(100)-oriented ordered Mg0.25Zn0.75S surface (Pmn21), d_slab = 9.6 Å | GGA-PBEsol | E_vac − E_VBM: 6.13 eV
Ga2AlP2As (P3m1), Pb-on-Ga substitution (next to 1 As and 3 P), 1 out of 8 | rSCAN (remark: doubtful: the moment doesn't fit the electron count, so bands are partly filled on this k-mesh) | net magnetic moment of the simulation cell (spin only): 0.557 μB | maximum atom-resolved spin moment: 0.062 μB
ordered SbSBr0.25I0.75 (Pm), As-on-S substitution (site 3 of 4), 1 out of 8 | PBE+D3(BJ) | length of lattice vector a: 8.432 angstrom | lattice parameter b: 4.008 angstrom | cell parameter along the c axis: 10.09 angstrom | ⟨dNN⟩ (dopant site, 3-fold coordination): 2.739 angstrom | per-atom volume change ΔV/V0: 0.726 %
L12 Ni3Fe (Pm-3m), (111) surface, 10.2 Å film | GGA-PBE | total magnetic moment per atom: 1.23 Bohr magnetons per atom
AgNO2 (Imm2), sheet, 2 layers | rev-vdW-DF2 | EA: 5.72 eV
ordered Sn0.1Ge0.2Si0.7 (Cm), neutral Ge vacancy (next to 4 Si), supercell of 30 atoms | GGA-PBE | average displacement of first-nearest-neighbor atoms away from the defect site: -0.315 angstrom | maximum host-atom displacement: 0.630 angstrom
Ni6CuAu5 (Pmm2) | PET-OMat-S (machine-learned potential) | formation energy from the elements: 0.20 eV/atom
molybdenum disulfide, Nb-on-Mo substitution in a sheet, 1 out of 12 | HSE06 (remark: doubtful) | net magnetic moment of the simulation cell (spin only): 1 μB
Hf3ZrO8 (I-42m), neutral Hf-on-Zr antisite, 48-atom cell, from the pure elements | GGA-PBE | E_form: -0.07 eV
YScAl2O6 (R32) | AM05 | orientationally averaged effective hole mass (harmonic average): 0.913 m₀
BiSbSTe2, sheet | PBE+D3(BJ) | E_vac − E_VBM: 5.23 eV
RuPd2NiSi8 (Cm) | GGA-PBEsol | Pd–neighbour distance averaged over the 8 closest atoms: 2.481 angstrom
(11-20)-oriented CoAl2 surface (P-3m1), d_slab = 6.9 Å | GGA-PBEsol | work function φ: 4.17 eV
Ge2SiC3 (Cm), Sb-on-Ge substitution (3-fold site), 1 out of 12 | r²SCAN | length of lattice vector a: 10.50 angstrom | lattice parameter b: 3.197 angstrom | cell parameter along the c axis: 4.693 angstrom | ⟨dNN⟩ (dopant site, 3-fold coordination): 2.213 angstrom | per-atom volume change ΔV/V0: 1.878 %
ordered Ga0.5Al0.5P (P-4m2) | SevenNet-l3i5 (machine-learned potential) | elastic stiffness c44: 54.65 GPa | Poisson's ratio νH in the Hill approximation: 0.285 | polycrystalline longitudinal elastic wave velocity vl: 6.521 km/s | transverse sound velocity vt of the polycrystalline aggregate: 3.578 km/s | Debye characteristic temperature from elastic data: 431.7 K
Ta2SiGe (Imm2), neutral Ge vacancy, 32-atom cell | vdW-DF-C09 | mean density of states in a window of roughly ±0.4 eV centred on EF: 0.503 states/eV per atom
ordered Sn0.5Ge0.5STe0.25Se0.75, 2D form | PBE+D3(BJ) (remark: doubtful: it includes the strain energy of another functional's geometry) | mixing enthalpy ΔH_mix with respect to SnGeS2Se2 and SnGeS2Te2 in the same 2D structure: -3.067 meV atom⁻¹
periclase (magnesium oxide), Cl-on-O substitution, 1 out of 16 | r²SCAN (remark: doubtful) | net magnetic moment of the simulation cell (spin only): 0.000 μB | maximum atom-resolved spin moment: 0.000 μB
Ge2N2O (Cmc21), (010) surface, 5.8 Å film | GGA-PBE | E_vac − E_VBM: 6.41 eV
(100)-oriented La2Ni2In surface (P4/mbm), d_slab = 7.5 Å | r²SCAN | work function φ: 2.55 eV
NbSiC2 (P63mc) | LDA | V/N: 11.9 Å³/atom
(11-20)-oriented AuCuSn2 surface (P-3m1), d_slab = 6.5 Å | GGA-PBE | surface formation energy: 0.71 J/m2
ordered YCI0.5Br0.5, neutral Y vacancy (site 1 of 2) in a sheet, supercell of 24 atoms | GGA-PBE | geometric thickness (center to center of the outermost atoms): 6.860 angstrom | average displacement of first-nearest-neighbor atoms away from the defect site: 0.102 angstrom | maximum host-atom displacement: 0.199 angstrom
(100)-oriented ordered Hf0.25Zr0.25Ti0.5N surface (I4/mmm), d_slab = 6.6 Å | GGA-PBEsol | average nearest-neighbor distance: 2.118 angstrom | separation of the film's two opposite outermost atomic planes: 4.591 angstrom | closest atom–atom distance: 1.993 angstrom
(110)-oriented zinc-blende cadmium sulfide surface (F-43m), d_slab = 8.4 Å | PW91 | EA: 4.45 eV; vs measured: CdS (P63mc): electron affinity = 4.5 eV (approximate value)
OsRu3B8 (Amm2), neutral N interstitial, 36-atom cell, from the pure elements | r²SCAN (remark: doubtful: it includes the strain energy of another functional's geometry) | E_form: 3.98 eV
In2AlSb3 (P3m1), (11-20) surface, 4.5 Å film | r²SCAN | EA: 3.69 eV
Sb2SeTe2 (R-3m), sheet, 2 layers | r2SCAN+rVV10 | E_vac − E_VBM: 5.22 eV
zinc-blende AlAs (F-43m), (110) surface, 10.1 Å film | PBEsol+D3 | EA: 4.51 eV; vs measured: AlAs (F-43m): electron affinity = 3.5 eV (300 K)
(010)-oriented TiNbSi2 surface (Immm), d_slab = 9.1 Å | GGA-PBE | average nearest-neighbor distance: 2.589 angstrom | separation of the film's two opposite outermost atomic planes: 6.792 angstrom | closest atom–atom distance: 2.571 angstrom
ordered In0.25Ga0.5Al0.25Sb (R3m), neutral Ga vacancy (site 2 of 2), 32-site supercell, all Δμ = 0 relative to the elemental phases | PET-MAD-S 1.6 (machine-learned potential) | E_form: 2.44 eV
(010)-oriented delta-dinickel silicide surface, d_slab = 7.4 Å | GGA-PBEsol | average nearest-neighbor distance: 2.282 angstrom | separation of the film's two opposite outermost atomic planes: 5.666 angstrom | closest atom–atom distance: 2.249 angstrom